When trigonal AgPbUCl6 (P-3, trigonal) is calculated with r2SCAN+rVV10, the magnetic moment per atom is 0.00 μ_B/atom. When orthorhombic Li3Al2H8(BH4) (Pnma, orthorhombic) is calculated with r²SCAN, the E_form is -0.24 eV/atom.